Simulation summary

Task: estimate the HSE06 on r2SCAN geometries result for a Ga atom (bonded to 4 O at 1.83 to 1.90 Å) (the lower in coupling of 2 such) in amorphous InGaZnO4 of low density (5.53 g/cm³) (defect-free, quenched sample 5) (remark: such values missed their lab check; a learned potential made the glass).
Answer: ⁷¹Ga quadrupolar coupling constant C_Q -16.2 MHz

Q: What does ωB97M-V//ωB97X-D3(BJ) give for the gas-phase dissociation Ru(chd)(CO)2⁻ → Ru(chd)(CO)⁻ + CO (chd: 1,3-cyclohexadiene) (remark: not checked against measurements)?
A: The 0 K dissociation energy is 2.16 eV.

Task: estimate the r2SCAN+rVV10 result for Gd- and F-doped o-Hf0.5Zr0.5O2 (Pca2₁), Gd on 3.12% of cation sites and F on 1.56% of anion sites (fully relaxed, one Zr16Hf15GdO63F SQS, uniform shift-across (SA) switching path through Pbcm, O passing through the cation planes) (remark: 4f levels left out).
Answer: volume per cation site at the transition state 32.95 Å³ and calculated VBM–CBM gap (at the transition state) 4.64 eV

Q: What does r2SCAN+rVV10//rev-vdW-DF2 give for the reaction SiHCH3* → CH3* + SiH* on Si-terminated Mo3Si(110) (remark: the same calculation in rev-vdW-DF2 missed its lab check)?
A: The energy barrier for the surface reaction from the adsorbed initial state is 1.28 eV.

Q: What does BEEF-vdW on rescaled rev-vdW-DF2 geometries give for Si-terminated C49-TiSi2(021) with one Ti atom 4.5 Å below the surface replaced by Al (axes a < c < b) (remark: the same calculation in rev-vdW-DF2 missed its lab check on pure metals; the real surface would probably be partly covered by its own adatoms; metastable, as a structure with a displaced host atom lies lower)?
A: The energy to replace one titanium atom with aluminum using the elemental solids as reservoirs is 3.40 eV.

Task: estimate the BEEF-vdW on rev-vdW-DF2 geometries result for an ordered monolayer of the phosphonic acid C11H23O3P (R-PO(OH)2 → RPO3H* + H*, R = undec-10-enyl, H* on a surface anion) on clean (0001) facet of α-phase Al2O3 (2-molecule cell, 3.41 molecules/nm²) (remark: not checked against measurements; protons moved, so the layer isn't quite the equation's product; includes a rearrangement of the surface).
Answer: energy change per molecule on reaction of the gas with the uncoated surface (negative if energy is released) -4.04 eV

Q: What does rev-vdW-DF2 give for the reaction O2* → 2 O* on Ir(111) precovered with 1.2 (MeCp) per nm² (in-plane cell area 1.61 nm²) (remark: this method missed its lab check on clean surfaces' barriers)?
A: The energy barrier for the surface reaction from the adsorbed initial state is 0.08 eV and the Ea,rev (from separately adsorbed products) is 2.34 eV.

Q: What does rev-vdW-DF2 give for WOCl4 adsorbed on bare Cu(111) (coverage 1.14 per nm², intact) (remark: the same calculation in r2SCAN+rVV10 missed its lab check; partly dissociated, with a bond stretched by over 18%)?
A: The adsorption energy E_ads (negative = exothermic) is -1.60 eV.

Q: What does ωB97M-V//ωB97X-D3(BJ) give for ion-pair production in the gas phase (e + Sn(SiCl3)Cl3 → Sn(SiCl3)Cl2⁺ + Cl⁻ + e) (remark: not checked against measurements)?
A: The 0 K thermochemical threshold energy is 7.82 eV.

Q: What does PBEsol with a finer k-mesh on r2SCAN+rVV10 geometries give for a shorted capacitor of tetragonal (P4mm) BaTiO3 (001) between Ir(001) electrodes (16 cation planes thick, ending in TiO2 below and BaO above, fcc Ir strained to fit the film, abrupt single-domain model, at the bottom electrode) (remark: the same calculation in r2SCAN+rVV10 missed its lab check; carriers spilled into the film in r2SCAN+rVV10, so barriers and fields reflect a pinned band edge, not the interface; includes any change in the interface's bonding)?
A: The ΔφBn on switching P from pointing toward the electrode to pointing away from it is 0.51 eV.

Q: What does optB88-vdW//rev-vdW-DF2 give for adsorbed CHCHC on CoSi(100) (mixed Co/Si termination, 16.2 Si/nm² preadsorbed) (in-plane cell area 1.17 nm²) (remark: the same calculation in rev-vdW-DF2 missed its lab check on clean surfaces; the surface itself rearranges; the layer rearranges into a lower form than its reference; the layer is metastable)?
A: The E_form using CH4 gas and H2 gas as references is 2.74 eV and the coverage-induced change in adsorption energy from the clean surface (positive if weaker) is -1.03 eV.

Task: estimate the HSE06 (partly with r2SCAN force constants) + T-matrix and Boltzmann transport result for a H-on-O substitution (H_O) in wurtzite BeO (space group P6_3mc) (charge +1, defect conc. 1E20 cm-3, w/o free-carrier scattering) (remark: the same calculation in r2SCAN missed its lab check on dopants that give free carriers).
Answer: average inverse relaxation time for phonon-defect scattering at 3 THz (mass term only) 0.12 ns⁻¹, average inverse relaxation time for phonon-defect scattering at 4 THz (mass term only) 0.35 ns⁻¹, average inverse relaxation time for phonon-defect scattering at 6 THz (mass term only) 1.5 ns⁻¹, average inverse relaxation time for phonon-defect scattering at 8 THz (mass term only) 4.2 ns⁻¹, average inverse relaxation time for phonon-defect scattering at 12 THz (mass term only) 25 ns⁻¹ and average inverse relaxation time for phonon-defect scattering at 16 THz (mass term only) 48 ns⁻¹

Task: estimate the r2SCAN+rVV10 result for cubic rocksalt (B1) Al0.83Sc0.17N with 8.33% gallium substitution on the cation sublattice (no applied stress, one SQS realization with cell contents Al36Sc8Ga4N48) (remark: the same calculation in HSE06 missed its lab check).
Answer: calculated VBM–CBM gap (counting any defect levels) 2.70 eV

Task: estimate the r2SCAN+rVV10 result for EtNH2 adsorbed on bare Mo(110) (coverage 0.89 per nm², intact).
Answer: Q_Bader(adsorbate), net 0.04 e and Δφ upon adsorption -0.93 eV

Q: What does RPBE ΔSCF on r2SCAN+rVV10 geometries give for an F atom (bonded to Ta; F-Ta 1.87 Å) of intact adsorbed TaF5 on Ru(0001) (clean surface) (coverage 0.99 × 10¹⁴ cm⁻²) (remark: not checked against measurements)?
A: The core-level shift (CLS) of F 1s, after addition of the surface's pre-adsorption work function, with respect to F bonded to Ta and 1.88 Å from its heavy neighbour in the free TaF5 molecule is -3.14 eV.

Task: estimate the ωB97M-V on a saddle from the learned potential OrbMol-v2 result for gas-phase silyl group transfer between In(CH3)3 and Si2H6 producing In(SiH3)(CH3)2 and SiH3CH3 (remark: not checked against measurements; DFT didn't confirm this saddle).
Answer: electronic energy of the singlet transition state relative to the separated reactants 136.0 kJ/mol

Task: estimate the r2SCAN+rVV10 result for beryllium- and germanium-codoped wurtzite AlN, with 8.33% and 8.33% of cation sites occupied, respectively (no applied stress, one SQS realization with cell contents Al40Be4Ge4N48).
Answer: mean Born effective charge of N, ⊥ c -2.52 e and Z*33(N), mean, with axis 3 along c -2.67 e

Q: What does transition-state theory on rev-vdW-DF2//r2SCAN+rVV10 give for the reaction O-H* + Hf(OtBu)4 → O-Hf(OtBu)3* + tBuOH (Hf(OtBu)4 = tetrakis(tert-butoxo)hafnium) on hydroxylated monoclinic ZrO2(-111), with 4.5 bridging OH per nm² (1.33 nm² cell, gas at 10 Pa) (remark: this method missed its lab check on sticking probabilities; includes a rearrangement of the surface)?
A: The log10 of the site-normalised net rate (s⁻¹) at 150 °C, parallel reactions not considered is 4.1, the log10 of the site-normalised net rate (s⁻¹) at 250 °C, parallel reactions not considered is 4.0, the log10 of the site-normalised net rate (s⁻¹) at 350 °C, parallel reactions not considered is 4.0 and the log10 of the site-normalised net rate (s⁻¹) at 450 °C, parallel reactions not considered is 3.6.

Q: What does LC-ωPBE-D3(BJ)/SMD//B3LYP-D4 with no outer waters give for the aqueous conversion of [Ta(HCO3)(OH)4(H2O)] (distorted octahedral, singlet, ligand bound by 1 O, protonated at O) to [Ta(CO3)(OH)3(H2O)2] (pentagonal bipyramidal, singlet, ligand bound by 2 O) (balanced by liquid water; ligand, in any protonation state: carbonate) (remark: not checked against measurements)?
A: The ΔG°(25 °C) is 8.4 kJ/mol.

Q: What does ωB97X-D3(BJ) give for gaseous PH2(CF3)⁺ (doublet, cation of: (trifluoromethyl)phosphine)?
A: The Hirshfeld charge on P is 0.56 e, the Hirshfeld atomic charge of each H is 0.12 e, the sum of Hirshfeld atomic charges over the CF3 group is 0.20 e, the Hirshfeld spin on P is 0.83, the Hirshfeld ρs per H atom is 0.04 and the Hirshfeld spin population of the trifluoromethyl group is 0.10.

Task: estimate the one-shot HSE06 on r2SCAN+rVV10 orbitals and geometries result for a free-standing (001) film of 6 cation layers cut from brookite (Pbca) TiO2 (indexed on a 9.2 × 5.4 × 5.1 Å cell, with 5 HF taken up on each face per 50 Å² cell) (remark: not checked against measurements; some molecules are loosely bound and turn easily; sensitive to the arrangement of H; one-shot gaps come out too wide in this compound; the k-mesh can miss a band edge).
Answer: Eea relative to the bulk conduction-band edge (mean of both sides) 4.15 eV

Q: What does r2SCAN+rVV10 give for a freestanding Hf0.5Zr0.5O2 membrane with (101) faces and 5 cation layers, derived from the tetragonal P42/nmc polymorph (indexing basis (a, b, c) = (3.6, 3.6, 5.2) Å, interleaved Hf and Zr planes, ε∥ = -3% (biaxial), both faces bare) (remark: not checked against measurements)?
A: The in-plane normal stress of the equally strained bulk along the 6.95 Å lattice vector (positive in tension) is -0.81 GPa, the normal stress in the film plane at 90° to the 6.95 Å cell edge for bulk material under identical strain (compression negative) is 4.93 GPa, the σ12 magnitude for bulk material strained to match the film (axis 1 along the 6.95 Å cell edge, axis 2 in-plane) is 0.01 GPa, the surface stress σs parallel to the 6.95 Å side of the cell (+ tensile, − compressive) is 0.44 N/m, the surface stress f⊥ (perpendicular to the 6.95 Å cell edge, positive for tension) is -2.37 N/m and the shear surface stress along the 6.95 Å cell edge (absolute value) is 0.01 N/m.

Q: What does LAK on r2SCAN geometries give for an O atom (neighbours In at 2.11 Å (which has 5 O), In at 2.14 Å (6 O), In at 2.15 Å (4 O), In at 2.17 Å (5 O); 2.64 Å from the defect) at an O vacancy (charge +1; the missing O was bonded to 4 In; nearest metals In at 2.0 Å, In at 2.4 Å, In at 2.6 Å, In at 2.6 Å and Zn at 3.3 Å) in amorphous indium gallium zinc oxide with an atomic ratio of In:Ga:Zn = 5:1:3 (remark: not checked against measurements; a learned potential made the glass; it may ionize in a larger cell)?
A: The Fermi contact coupling A_iso of ¹⁷O is -85.0 MHz, the ¹⁷O hyperfine principal value (smallest in magnitude) is -75.0 MHz, the principal value of A(¹⁷O) with the second-largest magnitude is -75.0 MHz and the principal value of A(¹⁷O) with the largest magnitude is -104 MHz.

Q: What does PBE0-D3(BJ)//ωB97X-D3(BJ) give for gaseous Al(CF3)3 (name: tris(trifluoromethyl)aluminium)?
A: The first vertical ionization energy is 11.54 eV.